Simulation summary

OFR2 predicts that substitutional Ge on the Al site (Ge_{Al}) in ordered Hf0.5Zr0.5In0.5Al0.5 (P4mm, tetragonal) (1 out of 8) has a density of states within about 0.4 eV of the Fermi level of 0.643 states/eV per atom. GGA-PBEsol predicts that CaAg11Zn (P-1, triclinic) has a density of states within about 0.4 eV of the Fermi level of 0.310 states/eV per atom. GGA-PBEsol gives substitutional In on the Mg site (In_{Mg}) in Ca4MgAg5 (P4/mmm, tetragonal) (1 out of 4) a density of states within about 0.4 eV of the Fermi level of 0.545 states/eV per atom. LDA gives substitutional Ga on the Ge site (Ga_{Ge}) (site 1 of 3) in La2Ni3AlGe4 (P-4m2, tetragonal) (12.5% Ga doping) a density of states within about 0.4 eV of the Fermi level of 0.445 states/eV per atom. GGA-PBEsol predicts that a neutral vacancy on the C sublattice (V_{C}) in Ta2PdC (R-3m, rhombohedral) (cell size N_atoms = 28) has a density of states within about 0.4 eV of the Fermi level of 0.586 states/eV per atom. HISS gives La3PbC (R-3m, rhombohedral) a density of states within about 0.4 eV of the Fermi level of 0.411 states/eV per atom. TM predicts that Ge substituting for Sn in Mg3RuPd2Sn3 (P-62m) (1 in 9) has a density of states within about 0.4 eV of the Fermi level of 0.433 states/eV per atom. AM05 predicts that substitutional Cr on the Nb site (Cr_{Nb}) in Nb2Cu3Si (P63/mmc, hexagonal) (1 out of 12) has a density of states within about 0.4 eV of the Fermi level of 0.864 states/eV per atom, a spin polarisation near the Fermi level of -7.78 %, a net spin moment of the cell of 2.518 μB and a largest spin moment on one atom of 2.860 μB. r²SCAN gives Hf substituting for Mo (8-fold site) in Mo6Cr7 (R-3m) (1 in 24) a density of states within about 0.4 eV of the Fermi level of 1.027 states/eV per atom. GGA-PBEsol predicts that Y3ZnAl2 (P-3m1, trigonal) has a density of states within about 0.4 eV of the Fermi level of 0.556 states/eV per atom, a shear modulus (Hill average) of 41.06 GPa, a Young's modulus (Hill average) of 102.8 GPa, an elastic constant C11 of 141.7 GPa, an elastic constant C12 of 41.14 GPa and an elastic constant C13 of 24.46 GPa. GAM gives LaYSeS (R3m) a density of states within about 0.4 eV of the Fermi level of 0.728 states/eV per atom. vdW-DF3-opt2 gives a neutral Pt vacancy (site 1 of 5) in Pt5Ni3Si8 (Pm) (32-atom cell) a density of states within about 0.4 eV of the Fermi level of 0.261 states/eV per atom.